Simulation summary

[HSE06 on r2SCAN geometries] a-InGaZnO₄ at a low density of 4.75 g/cm³, O atom (bonded to 2 Ga and 1 Zn; 2.77 Å from the defect) at an O vacancy holding one H (charge -1; as H on metal; the missing O was bonded to 1 Ga and 3 Zn; nearest metals Ga at 1.7 Å, Zn at 1.8 Å, Zn at 2.1 Å, Ga at 3.7 Å and In at 3.7 Å) (remark: such values missed their lab check; a learned potential made the glass; it may ionize in a larger cell; metals trap two of the electrons, and in HSE06 such forms are almost never as stable as charge +1): quadrupole coupling C_Q of ¹⁷O = -5.10 MHz